DFT results

[Boltzmann equation in the hybrid HSE06] Sr₂Ge₃O₈ (space group P6₃mc, No. 186): share of the lattice thermal conductivity that is tunnelling between modes at 300 K by the Boltzmann equation in HSE06 = 14.74 %, ratio of the lattice thermal conductivity in HSE06 at 300 K in the best direction to that in the worst = 1.02, lattice thermal conductivity in HSE06 at 300 K in the worst direction = 3.61 W/(m K), mean width of the phonons, as a share of their frequency, in HSE06 at 300 K = 3.3 %, mean lattice thermal conductivity at 300 K by the Boltzmann equation in HSE06 = 3.64 W/(m K)
[Boltzmann equation in the hybrid HSE06] Ca₂Hf₇O₁₆ (space group R-3, No. 148): share of the lattice thermal conductivity that is tunnelling between modes at 300 K by the Boltzmann equation in HSE06 = 14.39 %, ratio of the best direction's lattice thermal conductivity to the worst's at 300 K by the Boltzmann equation in HSE06 = 1.05, lattice thermal conductivity in its worst direction at 300 K by the Boltzmann equation in HSE06 = 4.27 W/(m K), mean width of the phonons, as a share of their frequency, in HSE06 at 300 K = 2.8 %, mean lattice thermal conductivity in HSE06 at 300 K = 4.42 W/(m K)
[Boltzmann equation in the hybrid HSE06] Ca₅Si₂N₆ (space group C2/c, No. 15): share of the lattice thermal conductivity that is tunnelling between modes at 300 K by the Boltzmann equation in HSE06 = 27.70 %, ratio of the best direction's lattice thermal conductivity to the worst's at 300 K by the Boltzmann equation in HSE06 = 1.27, lattice thermal conductivity in its worst direction at 300 K by the Boltzmann equation in HSE06 = 2.09 W/(m K), mean width of the phonons, as a share of their frequency, at 300 K by the Boltzmann equation in HSE06 = 2.65 %, mean lattice thermal conductivity in HSE06 at 300 K = 2.3 W/(m K)
[Boltzmann equation in the hybrid HSE06] willemite-type zinc germanate: share of the lattice thermal conductivity that is tunnelling between modes at 300 K by the Boltzmann equation in HSE06 = 8.24 %, ratio of the lattice thermal conductivity in HSE06 at 300 K in the best direction to that in the worst = 1.93, lattice thermal conductivity in HSE06 at 300 K in the worst direction = 5.23 W/(m K), mean width of the phonons, as a share of their frequency, in HSE06 at 300 K = 1.4 %, mean lattice thermal conductivity at 300 K by the Boltzmann equation in HSE06 = 6.85 W/(m K)
[Boltzmann equation in the hybrid HSE06] CuGaSeS (space group I2₁2₁2₁, No. 24): share of the lattice thermal conductivity that is tunnelling between modes at 300 K by the Boltzmann equation in HSE06 = 2.00 %, ratio of the best direction's lattice thermal conductivity to the worst's at 300 K by the Boltzmann equation in HSE06 = 1.08, lattice thermal conductivity in its worst direction at 300 K by the Boltzmann equation in HSE06 = 6.32 W/(m K), mean width of the phonons, as a share of their frequency, at 300 K by the Boltzmann equation in HSE06 = 2.90 %, mean lattice thermal conductivity in HSE06 at 300 K = 6.6 W/(m K)
[Boltzmann equation in the hybrid HSE06] β-magnesium arsenide: share of the lattice thermal conductivity that is tunnelling between modes at 300 K by the Boltzmann equation in HSE06 = 11.10 %, ratio of the best direction's lattice thermal conductivity to the worst's at 300 K by the Boltzmann equation in HSE06 = 1.15, lattice thermal conductivity in its worst direction at 300 K by the Boltzmann equation in HSE06 = 1.83 W/(m K), mean width of the phonons, as a share of their frequency, at 300 K by the Boltzmann equation in HSE06 = 4.92 %, mean lattice thermal conductivity in HSE06 at 300 K = 1.93 W/(m K)
[Boltzmann equation in the hybrid HSE06] Mo2O3 (space group R-3c): share of the lattice thermal conductivity that is tunnelling between modes at 300 K by the Boltzmann equation in HSE06 = 4.39 %, mean width of the phonons, as a share of their frequency, at 300 K by the Boltzmann equation in HSE06 = 2.29 %
[Boltzmann equation in the hybrid HSE06] BiMoO₄ (space group Cmcm, No. 63): share of the lattice thermal conductivity that is tunnelling between modes at 300 K by the Boltzmann equation in HSE06 = 21.48 %, mean width of the phonons, as a share of their frequency, at 300 K by the Boltzmann equation in HSE06 = 4.55 %